First-principles data

formula; symmetry; case; functional; energy relative to the unstrained cell [meV/atom]; mean in-plane stress, positive in tension [GPa]
Ba1 O8 P2 Sr2; R-3m, No. 166; (0001) biaxial strain, ε∥ = +4.5%, ε⊥ = 0; SevenNet-l3i5+D3(BJ) (machine-learned potential); 29.05; 6.803